r²SCAN+rVV10 run on tetragonal V2MoCr in P4/mmm finished: DOS within ~0.2 eV of EF = 0.811 states/eV per atom, ⟨vF⟩ = 4.978 10⁵ m/s
WC run on tetragonal V2Ir3Al in P4/mmm, Sn on the Al site (Sn_Al), 1 in every 4 substituted finished: DOS within ~0.4 eV of EF = 0.799 states/eV per atom